Rb-Mg-Bi compound RbMg4Bi3 (P4/mmm) | DFT (PBEsol) | formation energy -0.4 eV/atom